First-principles data

When the D022 Al3Ti(112) / 2.4 O atoms per nm² / D022 Al3Ti(112) junction (listed from the bottom up, close-packed rows parallel, the two leads aligned) is calculated with r2SCAN meta-GGA (remark: an idealized interface), the shortest O-Al distance is 1.79 Å and the shortest O-Ti distance is 1.96 Å.

We ran r2SCAN meta-GGA on the Mn-O pair (Mn on Al's site and interstitial O) in aluminum (Al) (Fm-3m, No. 225) (108-site supercell, 3.41 Å apart, sharing 2 host neighbours, O beside 4 Al) and found that its shortest O-Al distance is 1.85 Å.

When an interstitial O solute at the symmetric Σ5 (310) grain boundary with tilt axis [001] in CsCl-structure NiAl (1.29 solute atoms per nm²) is calculated with r2SCAN meta-GGA, the shortest O-Al distance is 1.78 Å and the expansion normal to the boundary, relative to the clean one is 0.07 Å.

When the (311) surface of MgAl2O4 (Fd-3m) (spinel structure, 14.6 Å slab, relaxed in the 1×1 cell, a cut that shares one atomic plane's atoms between the two sides, with O outermost on both sides, on one of the slab's two faces, for the outermost O atom) is calculated with r2SCAN meta-GGA (remark: may depend on the slab's thickness), the shortest O-Al distance (the lower of its 2 distinct values) is 1.712 Å and the shortest O-Al distance (the higher of its 2 distinct values) is 1.72 Å.

We ran r2SCAN meta-GGA on interstitial O at the Σ7 (321)[-111] symmetric tilt grain boundary in CsCl-type RuAl (1.0 solute atoms per nm²) and found that its shortest O-Al distance is 1.80 Å, its shortest O-Ru distance is 2.14 Å, its Bader charge of the O solute is -1.49 e and its expansion normal to the boundary, relative to the clean one is 0.07 Å.

When O trapped at a vacancy of Nb in NbAl3 (I4/mmm) (O next to 4 Al) is calculated with r2SCAN meta-GGA, the shortest O-Al distance is 1.99 Å and the distance of O from the nearest ideal Nb site (a vacated one) is 1.60 Å.

We ran r2SCAN meta-GGA on an interstitial O atom in copper dialuminide (CuAl2) (I4/mcm, No. 140) (most stable site, O next to 4 Al) and found that its shortest O-Al distance is 1.91 Å and its distance of O from the nearest ideal Al site is 1.81 Å.

We ran r2SCAN meta-GGA on the L1_2-Al3Sc Σ5(210)[001] STGB with interstitial O (0.89 solute atoms per nm²) and found that its shortest O-Al distance is 1.83 Å, its shortest O-Sc distance is 2.20 Å and its expansion normal to the boundary, relative to the clean one is 0.05 Å.

When O trapped at a vacancy of Al in Ni2Al3 (P-3m1) (the lowest of the inequivalent Al sites, O next to 3 Al, one Ni atom moved from its own site to a site of Al) is calculated with r2SCAN meta-GGA, the shortest O-Al distance is 1.77 Å and the distance of O from the nearest ideal Ni site (a vacated one) is 1.17 Å.

We ran r2SCAN meta-GGA on interstitial O in AuAl2 (Fm-3m) (most stable site, O next to 2 Al) and found that its shortest O-Al distance is 1.73 Å and its distance of O from the nearest ideal Al site is 1.51 Å.